| Crystal | Space group | Case | Method | Calculated VBM–CBM gap [eV] | experiment |
|---|---|---|---|---|---|
| NiAs-type BaO | P63/mmc | +0.5% biaxial strain in the (0001) plane | GW (G0W0@PBEsol) | 3.66 | unstrained BaO (Fm-3m): band gap 4.2 eV (single crystal) |
| LaLuTa2O8 | P2 | - | HSE06@PBE | 5.94 | - |
| Ge3C | P3m1 | (0001) in-plane biaxial strain of +0.8% | DFT (LDA) | 0.00 | - |
| In2SSe2 | P-3m1 | (0001) in-plane biaxial strain of -1% | DFT-HSE06 | 0.65 | - |
| BaSrTi2O6 | P4/mmm | - | DFT-PBEsol | 1.74 | Ba0.5Sr0.5TiO3 (alloy, Pm-3m): optical gap 3.2 eV (film, spin-coated at 8000 rpm on Si(100), annealed 850 C, reflectance Tauc plot) |
| tetragonal BiOI | P4/nmm | - | r²SCAN+rVV10 | 1.88 | band gap 1.79 eV (matlockite (PbFCl) type) |
| HfTiNi2Si4 | Pm | - | DFT-PBE | 0.00 | - |
| YSb | Fm-3m | with the lattice vectors of ScSb | DFT-PBE | 0.00 | - |